First-principles data

tetragonal Fr2NiH4 (space group I4/mmm, no. 139), on the lattice of Fr2PtH4; PBEsol; C33: 24.20 GPa; C44: 4.21 GPa; Hill-averaged Poisson ratio: 0.305; isotropic aggregate VP: 1.805 km/s; polycrystalline shear wave velocity: 0.955 km/s; Debye temperature from elastic constants: 109.8 K
trigonal Hg3Mg5S7Se (space group P3m1, no. 156), +1% biaxial strain in the (0001) plane; LDA; directionally averaged hole effective mass (harmonic mean): 0.382 m_0
CdPtAu6 (space group I4/mmm); r2SCAN; enthalpy of formation: -0.09 eV atom⁻¹
rhombohedral Pb2CaB6O12 (space group R-3, no. 148); mBEEF; enthalpy of formation: -2.52 eV atom⁻¹